Relaxed structures from a DFT study of interstitial F at the coincidence interface of Al3Sc(111) with N-terminated WC-type TaN(0001)

They can include metastable forms and reference structures, such as a clean host or a free molecule. Learned potentials proposed many of the starting structures, and made any amorphous part.

A periodic cell (Al54FN48Sc18Ta36), relaxed in r2SCAN with the first 36 atoms held:
157
Lattice="8.6688 5.0049 0 -8.6688 5.0049 0 -2.8896 1.6683 22.9648" pbc="T T T"
Ta -2.89 1.668 19.296
Ta -7.229 4.173 19.303
Ta -4.33 4.173 19.303
Ta -1.45 4.173 19.303
Ta 1.45 4.173 19.303
Ta -8.669 6.667 19.303
Ta -5.779 6.673 19.296
Ta -2.89 6.667 19.303
Ta 0 6.673 19.296
Ta 2.89 6.667 19.303
Ta -4.339 9.178 19.303
Ta -1.44 9.178 19.303
N -5.779 3.336 20.667
N -2.89 3.285 20.737
N 0 3.336 20.667
N -10.158 5.864 20.737
N -7.18 5.864 20.737
N -4.378 5.864 20.737
N -1.401 5.864 20.737
N 1.401 5.864 20.737
N 4.379 5.864 20.737
N -5.779 8.29 20.737
N -2.89 8.341 20.667
N 0 8.29 20.737
Al -4.363 2.518 21.874
Al -1.417 2.518 21.874
Al -5.779 4.972 21.874
Al 0 4.972 21.874
Al -7.252 7.523 21.874
Al -4.307 7.523 21.874
Al -1.473 7.523 21.874
Al 1.473 7.523 21.874
Al -2.89 9.977 21.874
Sc -8.669 5.004 22.115
Sc -2.89 5.004 22.115
Sc 2.89 5.004 22.115
Sc -5.779 6.672 1.296
Sc 0 6.671 1.305
Sc 5.779 6.672 1.305
Al 0 1.639 1.414
Al -4.311 4.183 1.415
Al -1.464 4.181 1.417
Al 1.468 4.183 1.415
Al 4.31 4.185 1.413
Al -2.888 6.644 1.414
Al 2.89 6.651 1.418
Al -1.427 9.185 1.419
Al 1.42 9.189 1.413
Al -4.324 2.497 3.745
Al -1.452 2.493 3.743
Al 1.445 2.499 3.72
Al -5.779 5.002 3.72
Sc -2.876 4.996 3.735
Al 0.003 5.015 3.746
Sc 2.89 5.017 3.735
Al 5.776 5.015 3.745
Al -4.333 7.505 3.719
Al -1.435 7.497 3.745
Al 1.436 7.503 3.744
Sc -0.013 10 3.735
Al 2.889 3.366 6.018
Al -7.249 5.822 6.017
Al -4.308 5.822 6.018
Al -2.882 3.326 6.1
Al -1.432 5.835 6.099
Al 1.441 5.848 6.099
Al 4.338 5.849 6.099
Al 7.212 5.834 6.099
Al -0.007 8.331 6.099
Sc -5.778 3.346 6.162
Sc 0.01 3.33 6.161
Sc -2.898 8.336 6.16
Sc -5.778 6.671 8.179
Sc -2.889 1.667 8.474
Al 0.012 1.676 8.519
Al -7.21 4.177 8.52
Al -4.347 4.176 8.52
Al -1.438 4.166 8.507
Al 1.445 4.154 8.521
Al 4.336 4.155 8.522
Al -2.901 6.68 8.519
Sc 0.002 6.671 8.475
Al 2.891 6.681 8.506
Al -1.45 9.171 8.507
F -5.779 6.674 10.23
Sc -2.872 4.997 10.768
Sc 2.891 5.024 10.769
Sc -0.015 10.002 10.769
Al -4.278 2.471 10.916
Al -1.5 2.472 10.915
Al 0.001 5.07 10.915
Al 5.781 5.069 10.915
Al -1.387 7.477 10.916
Al 1.39 7.475 10.916
Al 1.353 2.558 10.982
Al -5.777 4.898 10.981
Al -4.241 7.562 10.98
N -2.891 3.299 12.119
N -0.031 3.356 12.059
N -10.145 5.861 12.119
N -7.191 5.858 12.082
N -4.365 5.858 12.082
N -1.411 5.861 12.119
N 1.411 5.857 12.119
N 4.37 5.857 12.118
N -5.778 8.306 12.083
N 0.003 8.304 12.119
N 2.89 8.306 12.059
N -2.857 8.361 12.059
Ta -2.889 1.669 13.531
Ta -4.328 4.172 13.508
Ta -1.45 4.174 13.513
Ta 1.449 4.176 13.508
Ta -8.67 6.668 13.508
Ta -5.779 6.674 13.51
Ta -2.887 6.668 13.508
Ta 0.001 6.674 13.531
Ta 2.89 6.668 13.513
Ta -4.337 9.181 13.508
Ta -1.439 9.179 13.513
Ta 1.44 9.177 13.508
N -5.779 3.336 14.958
N -2.89 3.342 14.966
N -0.001 3.337 14.959
N -10.108 5.837 14.966
N -7.227 5.838 14.958
N -4.331 5.838 14.958
N -1.449 5.837 14.966
N 1.45 5.836 14.966
N 4.33 5.836 14.966
N -5.779 8.345 14.958
N -2.888 8.342 14.958
N 0.001 8.347 14.966
Ta -2.89 1.668 16.411
Ta -7.223 4.171 16.406
Ta -4.335 4.171 16.406
Ta -1.445 4.171 16.408
Ta 1.445 4.17 16.406
Ta -8.668 6.674 16.406
Ta -5.779 6.673 16.406
Ta -2.89 6.674 16.406
Ta 0 6.673 16.411
Ta 2.89 6.673 16.408
Ta -4.334 9.175 16.406
Ta -1.444 9.176 16.408
N -5.779 3.337 17.848
N 0 3.336 17.848
N -2.89 8.341 17.848
N -2.89 3.34 17.852
N -10.111 5.837 17.852
N -7.226 5.838 17.851
N -4.332 5.838 17.851
N -1.448 5.838 17.852
N 1.447 5.837 17.853
N 4.332 5.837 17.852
N -5.779 8.344 17.851
N 0.001 8.345 17.852

A periodic cell (Al54FN48Sc18Ta36), relaxed in r2SCAN with the first 36 atoms held:
157
Lattice="8.6688 5.0049 0 -8.6688 5.0049 0 -2.8896 1.6683 22.9648" pbc="T T T"
Ta -2.89 1.668 19.296
Ta -7.229 4.173 19.303
Ta -4.33 4.173 19.303
Ta -1.45 4.173 19.303
Ta 1.45 4.173 19.303
Ta -8.669 6.667 19.303
Ta -5.779 6.673 19.296
Ta -2.89 6.667 19.303
Ta 0 6.673 19.296
Ta 2.89 6.667 19.303
Ta -4.339 9.178 19.303
Ta -1.44 9.178 19.303
N -5.779 3.336 20.667
N -2.89 3.285 20.737
N 0 3.336 20.667
N -10.158 5.864 20.737
N -7.18 5.864 20.737
N -4.378 5.864 20.737
N -1.401 5.864 20.737
N 1.401 5.864 20.737
N 4.379 5.864 20.737
N -5.779 8.29 20.737
N -2.89 8.341 20.667
N 0 8.29 20.737
Al -4.363 2.518 21.874
Al -1.417 2.518 21.874
Al -5.779 4.972 21.874
Al 0 4.972 21.874
Al -7.252 7.523 21.874
Al -4.307 7.523 21.874
Al -1.473 7.523 21.874
Al 1.473 7.523 21.874
Al -2.89 9.977 21.874
Sc -8.669 5.004 22.115
Sc -2.89 5.004 22.115
Sc 2.89 5.004 22.115
Sc -5.779 6.662 1.306
Sc -0.001 6.663 1.309
Sc 5.779 6.662 1.307
Al 0.001 1.628 1.412
Al -4.307 4.175 1.419
Al -1.473 4.18 1.415
Al 1.472 4.178 1.416
Al 4.306 4.176 1.416
Al -2.89 6.638 1.419
Al 2.89 6.639 1.421
Al -1.423 9.178 1.418
Al 1.421 9.178 1.416
Al -1.453 2.484 3.733
Al 1.454 2.484 3.735
Al -5.774 4.988 3.73
Al 0 5.003 3.741
Al 5.774 4.989 3.73
Al -4.344 7.487 3.746
Al -1.434 7.488 3.748
Al 1.435 7.489 3.747
Al 4.345 7.487 3.747
Sc 0 9.99 3.731
Sc -2.887 4.992 3.75
Sc 2.887 4.992 3.751
Al -7.169 5.826 6.031
Al 7.169 5.826 6.031
Al -2.893 3.327 6.1
Sc 0.001 3.326 6.125
Al 2.894 3.326 6.099
Al -4.331 5.824 6.097
Al -1.431 5.83 6.102
Al 1.431 5.831 6.102
Al 4.331 5.824 6.098
Sc -2.891 8.321 6.147
Al 0 8.338 6.11
Sc 2.893 8.321 6.148
Al 0 1.482 8.181
Al -1.441 4.133 8.497
Al 1.443 4.133 8.496
Al -4.346 4.155 8.504
Al 4.349 4.155 8.505
Sc -5.73 6.661 8.453
Al -2.881 6.655 8.491
Sc 0.001 6.658 8.486
Al 2.882 6.656 8.492
Sc 5.731 6.66 8.452
Al -1.47 9.155 8.503
Al 1.473 9.156 8.504
F 0.002 1.898 10.09
Sc -2.894 4.999 10.745
Sc 2.896 4.999 10.745
Sc 0.001 9.904 10.779
Al 0.001 5.04 10.927
Al -5.778 5.063 10.909
Al 5.781 5.064 10.909
Al -4.347 7.482 10.911
Al -1.413 7.452 10.915
Al 1.415 7.451 10.914
Al 4.349 7.482 10.912
Al -1.565 2.516 11.004
Al 1.567 2.516 11.005
N -5.781 3.34 12.01
N -2.886 8.345 12.01
N -2.911 3.314 12.13
N 0.001 3.357 12.053
N -10.139 5.862 12.099
N -7.197 5.862 12.099
N -4.364 5.859 12.111
N -1.417 5.851 12.113
N 1.419 5.851 12.114
N 4.366 5.859 12.11
N -5.757 8.319 12.131
N 0.001 8.29 12.117
Ta -7.224 4.176 13.502
Ta -4.335 4.176 13.505
Ta -1.447 4.18 13.515
Ta 1.448 4.18 13.515
Ta -8.668 6.673 13.501
Ta -5.774 6.674 13.53
Ta -2.888 6.673 13.501
Ta 0.001 6.676 13.525
Ta 2.889 6.673 13.501
Ta 5.775 6.673 13.53
Ta -4.333 9.181 13.504
Ta -1.444 9.181 13.502
N -5.78 3.339 14.954
N -2.892 3.344 14.966
N 0 3.339 14.957
N -10.109 5.838 14.961
N -7.228 5.838 14.961
N -4.329 5.838 14.963
N -1.45 5.841 14.964
N 1.45 5.841 14.965
N 4.33 5.839 14.963
N -5.776 8.349 14.966
N -2.888 8.344 14.954
N 0 8.349 14.96
Ta -2.89 1.669 16.41
Ta -7.224 4.172 16.403
Ta -4.335 4.172 16.405
Ta -1.445 4.172 16.407
Ta 1.445 4.172 16.407
Ta -8.669 6.675 16.404
Ta -5.779 6.674 16.41
Ta -2.889 6.675 16.404
Ta 0 6.675 16.409
Ta 2.89 6.675 16.404
Ta -4.333 9.177 16.405
Ta -1.445 9.177 16.403
N -5.779 3.337 17.847
N 0 3.337 17.848
N -2.889 8.342 17.847
N -2.89 3.34 17.852
N -10.111 5.838 17.852
N -7.227 5.838 17.852
N -4.332 5.838 17.852
N -1.448 5.838 17.852
N 1.448 5.838 17.852
N 4.332 5.838 17.852
N -5.779 8.345 17.852
N 0 8.346 17.851

A periodic cell (Al54FN48Sc18Ta36), relaxed in r2SCAN with the first 36 atoms held:
157
Lattice="8.6688 5.0049 0 -8.6688 5.0049 0 -2.8896 1.6683 22.9648" pbc="T T T"
Ta -2.89 1.668 19.296
Ta -7.229 4.173 19.303
Ta -4.33 4.173 19.303
Ta -1.45 4.173 19.303
Ta 1.45 4.173 19.303
Ta -8.669 6.667 19.303
Ta -5.779 6.673 19.296
Ta -2.89 6.667 19.303
Ta 0 6.673 19.296
Ta 2.89 6.667 19.303
Ta -4.339 9.178 19.303
Ta -1.44 9.178 19.303
N -5.779 3.336 20.667
N -2.89 3.285 20.737
N 0 3.336 20.667
N -10.158 5.864 20.737
N -7.18 5.864 20.737
N -4.378 5.864 20.737
N -1.401 5.864 20.737
N 1.401 5.864 20.737
N 4.379 5.864 20.737
N -5.779 8.29 20.737
N -2.89 8.341 20.667
N 0 8.29 20.737
Al -4.363 2.518 21.874
Al -1.417 2.518 21.874
Al -5.779 4.972 21.874
Al 0 4.972 21.874
Al -7.252 7.523 21.874
Al -4.307 7.523 21.874
Al -1.473 7.523 21.874
Al 1.473 7.523 21.874
Al -2.89 9.977 21.874
Sc -8.669 5.004 22.115
Sc -2.89 5.004 22.115
Sc 2.89 5.004 22.115
Sc -5.782 6.67 1.312
Sc 0.001 6.673 1.301
Sc 5.776 6.672 1.312
Al -0.003 1.641 1.423
Al -4.315 4.182 1.42
Al -1.472 4.183 1.418
Al 1.471 4.183 1.417
Al 4.31 4.181 1.423
Al -2.893 6.643 1.419
Al 2.889 6.646 1.426
Al -1.421 9.192 1.417
Al 1.42 9.188 1.424
Al 1.447 2.492 3.744
Al -0.006 5.003 3.724
Al 5.773 5.009 3.745
Al -1.448 7.502 3.724
Al 1.424 7.494 3.749
Al -1.465 2.495 3.756
Al -5.785 5.005 3.753
Sc -2.906 4.993 3.75
Sc 2.885 4.998 3.758
Al -4.351 7.491 3.757
Al 4.333 7.501 3.752
Sc -0.007 10.008 3.757
Al -1.394 5.866 5.969
Al 2.878 3.316 6.1
Al -7.208 5.832 6.091
Al 1.433 5.836 6.103
Al 7.2 5.837 6.1
Al 4.337 5.853 6.092
Al -0.008 8.331 6.101
Sc 0.008 3.319 6.152
Al -2.883 3.36 6.156
Al -4.311 5.831 6.157
Sc 2.874 8.332 6.158
Sc -2.901 8.355 6.153
Al 0.022 1.554 8.466
Al -4.486 4.082 8.542
Al 1.431 4.157 8.523
Al 4.247 4.244 8.466
Sc 5.747 6.64 8.487
Sc -5.821 6.658 8.488
Sc 0.004 6.675 8.458
Al 2.849 6.673 8.515
Al 1.425 9.14 8.515
Al -1.462 9.169 8.523
Al -1.247 3.84 8.596
Al -3.077 7.006 8.595
F -1.977 5.53 8.723
Sc -8.669 5.011 10.783
Sc -2.874 5.013 10.771
Sc 2.895 5.001 10.784
Al -1.486 2.494 10.93
Al 1.5 2.478 10.921
Al -5.784 5.064 10.923
Al 5.787 5.065 10.921
Al -4.363 7.475 10.93
Al 1.396 7.479 10.904
Al 4.384 7.473 10.923
Al 0.017 5.02 10.952
Al -1.422 7.515 10.952
N -5.776 3.339 12
N 0.012 3.327 12.041
N -2.892 8.357 12.04
N -2.889 3.312 12.102
N -10.14 5.866 12.115
N -7.19 5.859 12.115
N -4.356 5.852 12.102
N -1.416 5.855 12.115
N 1.415 5.856 12.105
N 4.368 5.858 12.115
N -5.77 8.305 12.115
N 0 8.307 12.105
Ta -2.888 1.672 13.525
Ta -7.224 4.171 13.498
Ta -4.331 4.172 13.5
Ta -1.445 4.173 13.506
Ta 1.453 4.17 13.508
Ta -8.664 6.671 13.507
Ta -5.775 6.672 13.525
Ta -2.888 6.671 13.506
Ta 0 6.673 13.522
Ta 2.89 6.672 13.498
Ta -4.333 9.18 13.507
Ta -1.441 9.182 13.507
N -5.778 3.337 14.95
N -2.889 3.343 14.96
N 0.003 3.337 14.955
N -10.108 5.838 14.963
N -7.226 5.836 14.961
N -4.328 5.835 14.96
N -1.447 5.837 14.962
N 1.451 5.837 14.959
N 4.331 5.839 14.961
N -5.776 8.346 14.963
N -2.888 8.343 14.955
N 0.002 8.347 14.959
Ta -2.889 1.669 16.409
Ta -7.223 4.17 16.403
Ta -4.334 4.17 16.403
Ta -1.444 4.171 16.405
Ta 1.446 4.171 16.405
Ta -8.667 6.673 16.405
Ta -5.778 6.673 16.409
Ta -2.889 6.673 16.404
Ta 0.001 6.673 16.408
Ta 2.89 6.674 16.403
Ta -4.333 9.176 16.405
Ta -1.444 9.176 16.405
N -5.779 3.336 17.846
N 0.001 3.337 17.847
N -2.889 8.341 17.846
N -2.889 3.34 17.851
N -10.111 5.837 17.851
N -7.226 5.837 17.851
N -4.331 5.837 17.851
N -1.447 5.838 17.851
N 1.448 5.838 17.851
N 4.332 5.838 17.851
N -5.778 8.345 17.851
N 0.001 8.345 17.851

A periodic cell (Al54FN48Sc18Ta36), relaxed in r2SCAN with the first 36 atoms held:
157
Lattice="8.6688 5.0049 0 -8.6688 5.0049 0 -2.8896 1.6683 22.9648" pbc="T T T"
Ta -2.89 1.668 19.296
Ta -7.229 4.173 19.303
Ta -4.33 4.173 19.303
Ta -1.45 4.173 19.303
Ta 1.45 4.173 19.303
Ta -8.669 6.667 19.303
Ta -5.779 6.673 19.296
Ta -2.89 6.667 19.303
Ta 0 6.673 19.296
Ta 2.89 6.667 19.303
Ta -4.339 9.178 19.303
Ta -1.44 9.178 19.303
N -5.779 3.336 20.667
N -2.89 3.285 20.737
N 0 3.336 20.667
N -10.158 5.864 20.737
N -7.18 5.864 20.737
N -4.378 5.864 20.737
N -1.401 5.864 20.737
N 1.401 5.864 20.737
N 4.379 5.864 20.737
N -5.779 8.29 20.737
N -2.89 8.341 20.667
N 0 8.29 20.737
Al -4.363 2.518 21.874
Al -1.417 2.518 21.874
Al -5.779 4.972 21.874
Al 0 4.972 21.874
Al -7.252 7.523 21.874
Al -4.307 7.523 21.874
Al -1.473 7.523 21.874
Al 1.473 7.523 21.874
Al -2.89 9.977 21.874
Sc -8.669 5.004 22.115
Sc -2.89 5.004 22.115
Sc 2.89 5.004 22.115
Sc -5.779 6.658 1.297
Sc 0.002 6.664 1.311
Sc 5.778 6.664 1.311
Al -0.002 1.623 1.41
Al -4.315 4.171 1.428
Al -1.469 4.175 1.422
Al 1.47 4.179 1.415
Al 4.309 4.181 1.413
Al -2.885 6.627 1.41
Al 2.891 6.637 1.418
Al -1.421 9.179 1.424
Al 1.426 9.177 1.426
Al -1.461 2.485 3.742
Al 1.428 2.484 3.704
Al -0.001 5.013 3.746
Sc 2.89 4.993 3.749
Al 5.782 5.014 3.745
Al -4.315 7.49 3.703
Al -1.426 7.489 3.742
Al -5.778 5.008 3.757
Sc -2.891 4.993 3.759
Al 1.447 7.491 3.752
Al 4.336 7.49 3.753
Sc 0.003 9.999 3.759
Al 2.89 3.223 5.913
Al -2.902 3.302 6.1
Sc -0.05 3.328 6.127
Al -7.217 5.841 6.115
Al -4.339 5.841 6.116
Al -1.438 5.836 6.102
Al 1.436 5.812 6.111
Al 4.345 5.813 6.11
Al 7.22 5.837 6.101
Sc -2.836 8.332 6.126
Al 0.014 8.307 6.1
Sc 2.891 8.323 6.167
F 2.895 3.603 7.862
Sc -2.883 1.664 8.483
Al -0.003 1.676 8.505
Al -4.348 4.115 8.524
Al -1.498 4.168 8.494
Sc -5.776 6.533 8.532
Al -2.882 6.681 8.506
Sc -0.005 6.67 8.485
Al 2.891 6.684 8.531
Al 1.463 9.121 8.525
Al -1.388 9.176 8.491
Al 1.196 4.159 8.65
Al 4.589 4.158 8.651
Sc -8.65 5.015 10.773
Sc -2.906 5.015 10.773
Sc 2.89 5.027 10.83
Al -4.284 2.483 10.919
Al -1.481 2.486 10.912
Al 1.497 2.487 10.915
Al -5.779 5.05 10.944
Al -0.016 5.067 10.944
Al 5.797 5.068 10.945
Al -4.384 7.491 10.915
Al -1.406 7.49 10.912
Al 1.397 7.488 10.919
N -5.778 3.338 12.019
N 0.001 3.341 12.016
N -2.888 8.345 12.015
N -2.889 3.304 12.111
N -10.138 5.86 12.109
N -7.193 5.862 12.12
N -4.364 5.862 12.121
N -1.418 5.859 12.109
N 1.41 5.862 12.117
N 4.371 5.862 12.116
N -5.778 8.311 12.123
N 0.001 8.309 12.111
Ta -2.887 1.671 13.525
Ta -7.226 4.174 13.504
Ta -4.331 4.174 13.504
Ta -1.448 4.172 13.502
Ta 1.446 4.173 13.507
Ta -8.668 6.672 13.502
Ta -5.779 6.675 13.528
Ta -2.889 6.672 13.503
Ta -0.001 6.676 13.525
Ta 2.89 6.675 13.507
Ta -4.335 9.178 13.507
Ta -1.441 9.177 13.502
N -5.779 3.339 14.954
N -2.889 3.343 14.961
N 0 3.337 14.953
N -10.108 5.837 14.961
N -7.229 5.838 14.963
N -4.329 5.837 14.963
N -1.449 5.837 14.961
N 1.449 5.838 14.962
N 4.331 5.838 14.962
N -5.779 8.348 14.963
N -2.888 8.342 14.953
N 0 8.348 14.961
Ta -2.889 1.669 16.409
Ta -7.224 4.171 16.404
Ta -4.334 4.171 16.404
Ta -1.444 4.171 16.404
Ta 1.444 4.171 16.405
Ta -8.669 6.674 16.404
Ta -5.779 6.674 16.41
Ta -2.889 6.674 16.404
Ta 0 6.674 16.409
Ta 2.89 6.674 16.405
Ta -4.334 9.176 16.405
Ta -1.445 9.176 16.404
N -5.779 3.337 17.847
N 0 3.337 17.847
N -2.889 8.342 17.846
N -2.889 3.34 17.851
N -10.111 5.837 17.851
N -7.227 5.838 17.851
N -4.331 5.838 17.851
N -1.448 5.838 17.851
N 1.448 5.838 17.851
N 4.332 5.838 17.851
N -5.779 8.345 17.852
N 0 8.345 17.851

A periodic cell (Al54FN48Sc18Ta36), relaxed in r2SCAN with the first 36 atoms held:
157
Lattice="8.6688 5.0049 0 -8.6688 5.0049 0 -2.8896 1.6683 22.9648" pbc="T T T"
Ta -2.89 1.668 19.296
Ta -7.229 4.173 19.303
Ta -4.33 4.173 19.303
Ta -1.45 4.173 19.303
Ta 1.45 4.173 19.303
Ta -8.669 6.667 19.303
Ta -5.779 6.673 19.296
Ta -2.89 6.667 19.303
Ta 0 6.673 19.296
Ta 2.89 6.667 19.303
Ta -4.339 9.178 19.303
Ta -1.44 9.178 19.303
N -5.779 3.336 20.667
N -2.89 3.285 20.737
N 0 3.336 20.667
N -10.158 5.864 20.737
N -7.18 5.864 20.737
N -4.378 5.864 20.737
N -1.401 5.864 20.737
N 1.401 5.864 20.737
N 4.379 5.864 20.737
N -5.779 8.29 20.737
N -2.89 8.341 20.667
N 0 8.29 20.737
Al -4.363 2.518 21.874
Al -1.417 2.518 21.874
Al -5.779 4.972 21.874
Al 0 4.972 21.874
Al -7.252 7.523 21.874
Al -4.307 7.523 21.874
Al -1.473 7.523 21.874
Al 1.473 7.523 21.874
Al -2.89 9.977 21.874
Sc -8.669 5.004 22.115
Sc -2.89 5.004 22.115
Sc 2.89 5.004 22.115
Sc -5.78 6.671 1.312
Sc 0 6.672 1.311
Sc 5.78 6.671 1.312
Al 0 1.639 1.423
Al -7.248 4.185 1.421
Al -4.312 4.183 1.429
Al -1.468 4.184 1.427
Al 1.467 4.184 1.423
Al 4.31 4.183 1.421
Al -2.889 6.645 1.429
Al 2.891 6.644 1.421
Al -1.422 9.187 1.424
Al 1.45 2.499 3.75
Al 1.442 7.504 3.749
Al -4.324 2.497 3.757
Al -1.453 2.498 3.755
Al -5.777 5.014 3.757
Sc -2.89 5.002 3.772
Al -0.002 5.014 3.756
Sc 2.89 5.003 3.751
Al 5.779 5.007 3.75
Al -4.342 7.498 3.756
Al -1.436 7.498 3.755
Sc 0 10.008 3.751
Al -2.889 3.315 6.121
Al 2.883 3.328 6.094
Al -7.22 5.847 6.093
Al -4.353 5.848 6.121
Al -1.424 5.848 6.12
Al 1.443 5.848 6.093
Al 4.344 5.834 6.095
Al 7.215 5.835 6.094
Al 0.008 8.333 6.092
Sc -5.772 3.339 6.165
Sc -0.004 3.34 6.166
Sc -2.888 8.334 6.167
Al 0.018 1.63 8.494
Al 1.487 4.176 8.494
Al 4.311 4.204 8.496
Al 2.874 6.636 8.494
Sc 5.78 6.622 8.478
Sc -5.821 6.698 8.478
Sc 0.044 6.697 8.478
Al -1.418 9.208 8.495
Al 1.406 9.18 8.494
Al -4.568 4.034 8.583
Al -1.206 4.03 8.585
Al -2.891 6.949 8.586
F -2.884 5.006 8.691
Sc -8.667 5.005 10.775
Sc -2.888 5.005 10.837
Sc 2.891 5.005 10.775
Al -4.285 2.478 10.91
Al -1.491 2.476 10.91
Al 1.485 2.48 10.922
Al -5.775 5.059 10.91
Al 0 5.059 10.911
Al 5.78 5.051 10.921
Al -4.38 7.48 10.91
Al -1.397 7.48 10.911
Al 1.406 7.484 10.922
N -5.778 3.337 12.012
N 0.001 3.337 12.012
N -2.889 8.342 12.012
N -2.889 3.303 12.118
N -10.143 5.859 12.112
N -7.19 5.855 12.111
N -4.363 5.856 12.119
N -1.414 5.856 12.119
N 1.413 5.855 12.112
N 4.366 5.86 12.111
N -5.776 8.306 12.112
N -0.002 8.306 12.112
Ta -2.889 1.668 13.524
Ta -7.226 4.172 13.499
Ta -4.334 4.171 13.506
Ta -1.444 4.17 13.506
Ta 1.448 4.172 13.499
Ta -8.668 6.67 13.499
Ta -5.779 6.673 13.524
Ta -2.889 6.674 13.505
Ta 0.001 6.673 13.524
Ta 2.89 6.67 13.499
Ta -4.336 9.178 13.499
Ta -1.442 9.178 13.499
N -2.889 3.341 14.961
N 0.002 3.336 14.952
N -10.108 5.836 14.96
N -7.228 5.836 14.96
N -4.33 5.836 14.961
N -1.449 5.837 14.961
N 1.45 5.836 14.96
N 4.33 5.837 14.96
N -5.779 8.347 14.96
N -2.889 8.343 14.951
N 0 8.347 14.96
N 2.889 8.341 14.951
Ta -2.89 1.668 16.408
Ta -7.224 4.17 16.402
Ta -4.335 4.17 16.404
Ta -1.444 4.17 16.404
Ta 1.445 4.17 16.403
Ta -8.668 6.673 16.403
Ta -5.779 6.673 16.408
Ta -2.89 6.674 16.404
Ta 0 6.673 16.408
Ta 2.889 6.673 16.402
Ta -4.334 9.175 16.403
Ta -1.445 9.176 16.403
N -5.779 3.336 17.846
N 0 3.336 17.846
N -2.889 8.341 17.846
N -2.889 3.339 17.851
N -10.111 5.837 17.851
N -7.227 5.837 17.851
N -4.332 5.837 17.851
N -1.448 5.837 17.851
N 1.448 5.837 17.851
N 4.332 5.837 17.851
N -5.779 8.345 17.851
N 0 8.344 17.851

A periodic cell (Al54FN48Sc18Ta36), relaxed in r2SCAN with the first 36 atoms held:
157
Lattice="8.6688 5.0049 0 -8.6688 5.0049 0 -2.8896 1.6683 22.9648" pbc="T T T"
Ta -2.89 1.668 19.296
Ta -7.229 4.173 19.303
Ta -4.33 4.173 19.303
Ta -1.45 4.173 19.303
Ta 1.45 4.173 19.303
Ta -8.669 6.667 19.303
Ta -5.779 6.673 19.296
Ta -2.89 6.667 19.303
Ta 0 6.673 19.296
Ta 2.89 6.667 19.303
Ta -4.339 9.178 19.303
Ta -1.44 9.178 19.303
N -5.779 3.336 20.667
N -2.89 3.285 20.737
N 0 3.336 20.667
N -10.158 5.864 20.737
N -7.18 5.864 20.737
N -4.378 5.864 20.737
N -1.401 5.864 20.737
N 1.401 5.864 20.737
N 4.379 5.864 20.737
N -5.779 8.29 20.737
N -2.89 8.341 20.667
N 0 8.29 20.737
Al -4.363 2.518 21.874
Al -1.417 2.518 21.874
Al -5.779 4.972 21.874
Al 0 4.972 21.874
Al -7.252 7.523 21.874
Al -4.307 7.523 21.874
Al -1.473 7.523 21.874
Al 1.473 7.523 21.874
Al -2.89 9.977 21.874
Sc -8.669 5.004 22.115
Sc -2.89 5.004 22.115
Sc 2.89 5.004 22.115
Sc -2.89 1.668 1.304
Sc -5.779 6.672 1.308
Sc 0 6.674 1.308
Al 0.004 1.634 1.411
Al -7.247 4.185 1.411
Al -4.309 4.186 1.416
Al -1.473 4.192 1.408
Al 1.478 4.191 1.409
Al 4.31 4.188 1.415
Al -2.888 6.646 1.413
Al 2.893 6.646 1.419
Al -1.417 9.191 1.415
Al -4.321 2.498 3.742
Al -1.435 2.505 3.723
Al 1.46 2.494 3.732
Al -5.773 5.014 3.741
Sc -2.89 5.014 3.736
Al 0.003 5.02 3.732
Al 5.783 5.016 3.741
Al -4.336 7.505 3.741
Al -1.432 7.506 3.741
Al 1.443 7.505 3.74
Sc 0.01 10.003 3.735
Sc 2.893 5.005 3.756
Al -2.923 3.332 6.041
Al 7.205 5.811 6.041
Sc -5.783 3.34 6.149
Al 2.907 3.329 6.093
Sc 0.04 3.359 6.079
Al -7.221 5.842 6.106
Al -4.338 5.841 6.097
Al -1.438 5.839 6.104
Al 4.34 5.841 6.113
Al 1.447 5.856 6.093
Sc -2.888 8.336 6.149
Al 0 8.335 6.095
F -0.911 2.81 8.095
Al 0.193 1.425 8.524
Al -4.309 4.177 8.496
Al 1.567 4.24 8.48
Al 4.362 4.19 8.512
Al -1.562 4.459 8.52
Sc -5.733 6.686 8.48
Sc 0.035 6.704 8.48
Al 2.92 6.687 8.512
Sc 5.767 6.665 8.496
Al -1.425 9.194 8.495
Al -2.893 6.773 8.551
Al 1.53 9.122 8.552
Sc -2.907 5.016 10.784
Sc 2.909 5.016 10.776
Sc 0.002 9.989 10.783
Al -4.289 2.485 10.924
Al 1.482 2.472 10.903
Al -5.778 5.051 10.925
Al -0.007 5.052 10.904
Al 5.787 5.052 10.924
Al -4.379 7.49 10.934
Al -1.403 7.486 10.926
Al 1.409 7.479 10.934
Al -1.489 2.475 10.977
N -5.776 3.336 12.025
N 0.011 3.343 12.01
N -2.889 8.344 12.024
N -2.896 3.306 12.126
N -7.192 5.857 12.107
N -4.371 5.86 12.122
N -1.413 5.858 12.107
N 1.415 5.854 12.11
N 4.37 5.859 12.119
N -5.782 8.309 12.11
N 0 8.299 12.122
N -1.475 10.853 12.127
Ta -4.333 4.172 13.509
Ta -1.446 4.174 13.503
Ta 1.449 4.173 13.501
Ta -8.666 6.67 13.503
Ta -5.781 6.675 13.525
Ta -2.89 6.671 13.505
Ta 0.001 6.671 13.525
Ta 2.89 6.67 13.505
Ta 5.779 6.673 13.532
Ta -4.337 9.177 13.505
Ta -1.443 9.176 13.509
Ta 1.443 9.176 13.505
N -5.78 3.336 14.956
N -2.889 3.342 14.964
N 0.001 3.337 14.953
N -10.109 5.836 14.964
N -7.229 5.836 14.962
N -4.33 5.837 14.964
N -1.45 5.836 14.962
N 1.45 5.836 14.963
N 4.33 5.837 14.965
N -5.779 8.347 14.963
N -2.89 8.341 14.956
N 0.001 8.345 14.964
Ta -2.89 1.668 16.411
Ta -7.224 4.17 16.405
Ta -4.335 4.17 16.405
Ta -1.444 4.17 16.404
Ta 1.445 4.17 16.404
Ta -8.669 6.673 16.404
Ta -5.779 6.673 16.409
Ta -2.89 6.673 16.405
Ta 0 6.672 16.409
Ta 2.889 6.673 16.405
Ta -4.334 9.175 16.405
Ta -1.445 9.175 16.405
N -5.779 3.336 17.847
N 0 3.336 17.847
N -2.89 8.341 17.847
N -2.889 3.34 17.852
N -10.111 5.837 17.852
N -7.227 5.837 17.852
N -4.332 5.837 17.852
N -1.447 5.837 17.852
N 1.448 5.837 17.852
N 4.332 5.837 17.852
N -5.779 8.344 17.852
N 0 8.344 17.852
